First-principles data

r²SCAN gives Cd_{In} in ordered In0.5Al0.5P in P-4m2 a d_NN(Cd–P) at q = 0 of 2.53 angstrom, an off-center displacement of Cd (charge state 0) of 0.05 angstrom, a d_NN(Cd–P) at q = -1 of 2.55 angstrom and an off-center displacement of Cd (charge state -1) of 0.01 angstrom.
r²SCAN with semicore states predicts that an O atom (bonded to 3 Ga at 1.86 to 1.99 Å) in non-crystalline In-Ga oxide of metal composition In:Ga = 1:1 (quenched structure 8, no defects) (remark: such values missed their lab check; a learned potential made the glass) has a C_Q(¹⁷O) of 5.73 MHz.
r²SCAN+rVV10//rev-vdW-DF2 gives Si2H6 decomposition (Si2H6* → 2 SiH3*) on Si-terminated tetragonal WSi2(112) predosed with 18.5 W per nm² (supercell area of 1.24 nm²) (remark: the same calculation in rev-vdW-DF2 missed its lab check on clean surfaces' barriers; the layer is metastable; only an estimate, as no saddle converged; a reactant or product has no intact minimum) a transition-state energy referenced to the vapour-phase reactant of -4.61 eV and a change in transition-state energy from the clean surface, with both energies relative to the gas of -4.72 eV.
LAK on r²SCAN geometries gives an In atom (bonded to 6 O; 3.43 Å from the defect) at an O vacancy holding one H (charge -1; as H on metal; the missing O was bonded to 2 In and 1 Ga; nearest metals In at 1.8 Å, In at 1.8 Å, Ga at 2.1 Å, In at 3.1 Å and Ga at 3.2 Å) in In-Ga-Zn oxide (amorphous, 4:2:3 metal atomic ratio) (remark: such values missed their lab check, which had only other elements; a learned potential made the glass; it may ionize in a larger cell; metals trap two of the electrons, and in HSE06 such forms are almost never as stable as charge +1) a nuclear quadrupole interaction constant C_Q(¹¹⁵In) of 136 MHz.
HISS gives Ta_{i} in α-alumina in R-3c (total magnetization (μB): 1 for q = +2, 2 for q = +1) (remark: one charge is never the lowest (negative U); this method missed its lab check) an E(+/2+) - E_VBM of 5.97 eV and an E_CBM - E(+/2+) of 3.48 eV.
GGA-PBEsol predicts that the band of the O-H stretch of weakly hydrogen-bonded OH bonded to Si and Y (one mode per cell) at the reacting site after the step Y-O-H* + HfCl4 → Y-O-HfCl3* + HCl (earlier: YCp3 binds at O-H and loses Cp as CpH, then H2O replaces the grafted group's Cp with OH, releasing CpH (twice)) on low-cristobalite SiO2(101) (single-silanol coverage: 4.9 nm⁻²) (1.6 nm² surface cell) (remark: not checked against measurements; another conformer than in r2SCAN+rVV10; one OH had gained or lost an atom beforehand, which the equation doesn't show; the product may have lower forms; rough, from few k-points) has an in-plane IR intensity per cell (x + y) of 250 km/mol.
HSE gives Sc_{Ta} in ferroelectric lithium tantalate (remark: less sure for a partly filled d or f shell; the host's gap is unsure) an E(+/3+) - E_VBM of 1.14 eV and an E_CBM - E(+/3+) of 4.28 eV.
r²SCAN+rVV10 predicts that the reaction S-H* + Ti(NMe2)4 → S-Ti(NMe2)3* + HNMe2 (first ligand exchange) on zinc-blende ZnS(110), with one H2S for each top Zn, a third of them split into SH and H (1.22 nm² cell) (remark: not checked against measurements; the reference surface relaxed to a lower form) has a pre-reaction adsorption energy, negative when bound of -0.70 eV, a net reaction energy including product desorption, from separated reactants to separated products of -1.11 eV, an E_rxn with the gaseous product still adsorbed, relative to the separated reactants of -1.90 eV and an E_des of the gaseous product of 0.79 eV.
PBEsol on HSE06 geometries predicts that S on O's site next to W on Hf's site in monoclinic HfO2 in P21/c (charge +1, spin 1/2, on the O site with 4 Hf at a mean 2.20 Å, about C1 symmetry, nucleus: S with 1 W at 2.27 Å and 3 Hf at 2.44 to 2.50 Å, part of the defect, 2.27 Å from the atom with the most spin) (remark: the isotropic part lacks core polarization) has an isotropic ³³S hyperfine constant of -5.68 MHz and a ³³S axial hyperfine coupling constant b (where A∥ = a + 2b) of 2.99 MHz.
HSE gives oxygen vacancy (V_O) in amorphous gallium tin zinc oxide with Ga:Sn:Zn = 1:2:4 (averaged over 4 O sites, each coordinated by 1 Ga, 1 Sn and 2 Zn) (remark: a learned potential made the glass; not checked against measurements) a lowest single-hop vacancy migration barrier, charge +2 of 0.79 eV.
RPBE gives niobium disilicide in P6_222 (C40 structure, (0001)[01-10] shear, all other stress components relaxed) (remark: the same calculation in r2SCAN missed its lab check) an ideal shear strength τ_max (first peak of true stress vs. strain) of 20.3 GPa.
r²SCAN+rVV10 predicts that a free-standing (210) slab of antipolar orthorhombic (Pbca) ZrO2 with 12 cation layers (orientation given in the axes of a 10.1 × 5.3 × 5.1 Å cell, both faces clean) (remark: not checked against measurements) has a CN_eff (cation layer 1 from the surface, two-face average) of 5.3, a CN_eff (cation layer 2 from the surface, two-face average) of 6.7, a CN_eff (cation layer 3 from the surface, two-face average) of 6.9, a CN_eff (cation layer 4 from the surface, two-face average) of 6.8, a CN_eff (cation layer 5 from the surface, two-face average) of 6.9 and a CN_eff (cation layer 6 from the surface, two-face average) of 6.8.
PBEsol on HSE06 geometries predicts that the Li_{Al}–Ge_{Al} center in 2H-aluminum nitride (charge 0, spin 1/2, about Cs symmetry, nucleus: Al with 4 N at 1.89 to 1.90 Å, 2.82 Å from the atom with the most spin) has a quadrupole coupling constant C_Q(²⁷Al) of 1.91 MHz and a ∫(ρ↑ − ρ↓) dV over the atom's Voronoi cell of -0.001 electrons.
DD-RSH-CAM predicts that Mn on Ba's site in tetragonal BaTiO3 in P4mm (remark: the perfect host is probably unstable at 0 K) has a d_NN(Mn–O) at q = -1 of 2.13 angstrom and an off-center displacement of Mn (charge state -1) of 0.91 angstrom.
r²SCAN with a full core hole predicts that an O atom (neighbours In at 2.08 Å (which has 6 O), In at 2.09 Å (6 O), In at 2.16 Å (6 O)) in In-Ga-Zn oxide (amorphous, 2:1:1 metal atomic ratio) (no defects, quench #8, broadening = 1 eV, energy calibrated to expt. ZnO peak) (remark: such values missed their lab check; a learned potential made the glass) has a rising-edge energy at 0.25 Mb in the O K-edge absorption spectrum of 531.45 eV, a centroid energy of the O K-edge absorption spectrum between 528 and 548 eV of 538.07 eV, an energy position of peak 1 of 2 in the O K-edge X-ray absorption near-edge structure of 533.1 eV and an energy of the 2nd of 2 maxima in the oxygen K-edge X-ray absorption spectrum of 538.2 eV.
PBEsol ΔSCF on r²SCAN geometries predicts that Li_{Mg} in B1 magnesium oxide (charge -1, atom: O with 5 Mg at 2.04 to 2.07 Å and 1 Li at 2.16 Å, 2.2 Å from the defect) (remark: such values missed their lab check) has an O 1s core-level shift relative to the perfect crystal of -0.73 eV.
GGA-PBEsol gives Cl grain-boundary diffusion in fcc Cu along the Σ5 (310)[001] symmetric tilt boundary (remark: the same calculation in r2SCAN missed its lab check) an E_m of the Cl–vacancy complex on Cu sites, ∥ [001] of 1.06 eV, an E_m of the Cl–vacancy complex on Cu sites, ∥ [1-30] of 1.30 eV, a migration activation energy E_m of interstitial(cy) Cl parallel to [001] of 0.58 eV and a migration activation energy E_m of interstitial(cy) Cl parallel to [1-30] of 1.04 eV.
HSE gives a-In-Ga-O (In:Ga = 1:5) containing an O_i defect (site hosting a peroxo group at defect charge 0, each O bound to two Ga (1.97, 2.01 Å for one and 1.92, 2.02 Å for the other), Fermi level at the bottom of the conduction band, with respect to 1/2 O2) (remark: a learned potential made the glass; not checked against measurements, and a related check on crystals missed; one site in one model; includes a lasting rearrangement of the glass) an E_f (q = -2) of -1.93 eV.
rev-vdW-DF2 gives the reaction Cu(P(CH3)3)(Cp)* + H* → Cu(P(CH3)3)* + CpH* on Al/Cu-terminated θ-CuAl2(101) (remark: this method puts whole depositions too far uphill; a bond is so stretched that an adsorbate may be little more than its pieces) a ΔE of reaction with adsorbates at infinite separation of -0.58 eV.
r²SCAN gives H_i defect in amorphous In-Sn-Zn oxide, cation ratio In:Sn:Zn = 3:1:2 (-1 charge state, OH with O bonded to In×2 (2.17/2.22 Å), d(H···O) = 1.53 Å to the next O) (remark: a learned potential made the glass; this method's wavenumbers just missed their lab check) a harmonic O-H stretching frequency of 2799 cm^-1.
r²SCAN+rVV10 predicts that near-interface trivalent silicon (two Si back bonds, one O back bond), Hf0.5Zr0.5O2/SiO2 bilayer on Si(001) (0.6 Å into the Si from interface 1, the upper (001) face of Si against SiO2, total charge 0, reaction: Si• + H2 → Si-H + H) (remark: one path at one site in one model; the same calculation in HSE06 missed its lab check) has a total-energy change from separated reactants to separated products of 1.09 eV.
LAK on r²SCAN geometries gives an In atom (bonded to 5 O and 1 H; to 6 O without the defect; 1.94 Å from the defect) at interstitial H (charge -1; as H on metal; nearest metals In at 1.9 Å, In at 1.9 Å, In at 2.4 Å, In at 3.1 Å and In at 3.2 Å) in non-crystalline In-Ga oxide of metal composition In:Ga = 3:1 (remark: such values missed their lab check, which had only other elements; a learned potential made the glass; usually not the lowest form at this charge) a nuclear quadrupole interaction constant C_Q(¹¹⁵In) of 161 MHz.
r²SCAN with a full core hole predicts that an O atom (neighbours Zn at 1.98 Å (which has 4 O), Zn at 1.99 Å (4 O), Zn at 2.04 Å (4 O), In at 2.24 Å (5 O)) in amorphous In-Zn oxide (In:Zn = 1:1) (defect-free, quenched sample 7, 1 eV broadening, energy scale calibrated to ZnO's measured peak) (remark: not checked against measurements; a learned potential made the glass) has an O K-edge absorption intensity at the top of peak 1 of 3 (as a cross section) of 1.13 Mb, an oxygen K-edge photoabsorption cross section at peak 2 of 3 of 0.90 Mb and an O K-edge absorption cross section at the 3rd of 3 peaks of 0.39 Mb.
GGA-PBEsol gives tetragonal (P42/nmc) HfO2 with Y on 12.5% of the cation sites and compensating vacancies on 3.12% of the O sites (clamped to the polar phase's (001) plane at +2% biaxial strain, in its own lowest orientation, one quasi-random Hf28Y4O62 cell) (remark: the same calculation in r2SCAN+rVV10 missed its lab check; the tetragonal cell is distorted, and is tetragonal only on average) a tr(ε^S)/3 (static, relative) of 23.5, a strain-clamped static relative permittivity normal to the film, fourfold axis perpendicular to the film normal of 24.6, a minimum principal value of the static relative permittivity tensor at fixed strain of 19.2, an intermediate principal static dielectric constant (strain-clamped) of 24.1 and a largest eigenvalue of the static dielectric tensor at fixed strain of 27.2.